Computed values

When WMo$_2$Se$_2$S$_4$ [P3m1] is calculated with r2SCAN and r2SCAN+rVV10 (remark: signs depend on the cell's orientation), the r22 (ionic) is 0.01 pm/V, the r33 (ionic) is 0.01 pm/V, the r51 (ionic) is 0.00 pm/V and the r13 (ionic) is 0.00 pm/V.
When ordered MgTe$_{0.75}$Se$_{0.25}$ [R3m] is calculated with r2SCAN and r2SCAN+rVV10 (remark: signs depend on the cell's orientation), the r33 (ionic) is -0.81 pm/V, the r22 (ionic) is -0.39 pm/V, the r13 (ionic) is 0.15 pm/V and the r51 (ionic) is 0.26 pm/V.
We ran r2SCAN on ZnAlBS4 [I-4] (remark: signs depend on the cell's orientation) and found that its r41 (ionic) is 0.41 pm/V, its r63 (ionic) is -0.36 pm/V, its r51 (ionic) is 0.11 pm/V and its r13 (ionic) is -0.08 pm/V.
We ran r2SCAN on Ba$_2$In$_2$O$_5$ [Pmm2] (remark: signs depend on the cell's orientation) and found that its r23 (ionic) is 3.38 pm/V, its r42 (ionic) is 1.54 pm/V, its r33 (ionic) is -1.68 pm/V, its r13 (ionic) is -2.70 pm/V and its r51 (ionic) is -1.22 pm/V.
We ran r2SCAN and r2SCAN+rVV10 on P2TeSe6 [R3] (remark: signs depend on the cell's orientation) and found that its r33 (ionic) is -0.81 pm/V, its r22 (ionic) is 1.24 pm/V, its r41 (ionic) is 1.96 pm/V, its r51 (ionic) is -0.35 pm/V, its r13 (ionic) is -0.12 pm/V and its r11 (ionic) is -0.14 pm/V.
We ran r2SCAN on SrSiTeO$_6$ [P312] (remark: signs depend on the cell's orientation) and found that its r22 (ionic) is 0.29 pm/V and its r41 (ionic) is 0.03 pm/V.
We ran r2SCAN on Sr$_3$Al$_3$NbSi$_2$O$_{14}$ [P321] (remark: signs depend on the cell's orientation) and found that its r11 (ionic) is 0.30 pm/V and its r41 (ionic) is -0.15 pm/V.
When KNaGeO$_3$ [Pna2$_1$] is calculated with r2SCAN (remark: signs depend on the cell's orientation), the r23 (ionic) is -1.00 pm/V, the r33 (ionic) is -0.92 pm/V, the r13 (ionic) is -0.64 pm/V, the r42 (ionic) is -0.32 pm/V and the r51 (ionic) is 0.37 pm/V.